According to GW (G0W0 from PBE), Zr2SrBaO6 (Amm2) (shear strain of +3.38% between the [100] and [010] directions) has a theoretical E_g (direct) of 4.890 eV. At the DFT-PBE level, CoNiCu2 (P4mm) shows a mean density of states in a window of roughly ±0.2 eV centred on E_F of 0.711 states/eV per atom, an electron spin polarization in an energy window around E_F of -52.84 % and a maximum local spin moment of 1.629 Bohr magnetons. According to r²SCAN+D3(BJ), LaLiPCl (R3m) has a theoretical E_g (direct) of 2.475 eV. According to DFT (LDA), V2MnCoO7 (C2) has a ΔE_f of -2.30 eV per atom. At the DFT-PBEsol level, NiCo3Si8 (Cmmm) (at 15 GPa) shows a cell length a of 7.347 Å, a b-axis lattice constant of 10.42 Å, a lattice parameter c of 3.682 Å, a density ρ of 5.423 g/cc, a mean NN distance of 2.244 Å and a shortest Ni–X distance (X in the first shell) of 2.268 Å. At the PET-OMat-S (machine-learned potential) level, BeSiN2 (P-6m2) shows a lowest ω_opt(Γ) (< 0 if imaginary) of -511.4 cm^-1. According to DFT-PBEsol, AlGaIn4Sb6 (Cm) has a mean atomic volume of 32.7 Å³/atom. At the SevenNet-l3i5 (machine-learned potential) level, SiSn (Pmma) shows a Hill-averaged shear modulus G_H of 24.14 GPa, an aggregate Young's modulus Y (VRH) of 63.78 GPa, a Poisson's ratio (Voigt–Reuss–Hill average) of 0.321, a calculated Vickers hardness (empirical relation) of 3.645 GPa, an aggregate compressional wave velocity V_P of 4.528 km/s and a speed of sound (shear waves, polycrystal) of 2.325 km/s.